Formula & Space group & Functional & Bulk modulus in the Reuss approximation at T = 300 K from the r2SCAN meta-GGA [GPa] \\
\hline
AcAlO$_3$ & Pm$\bar{3}$m, no. 221 & r²SCAN, Reuss's bound at 300 K & 193.8 \\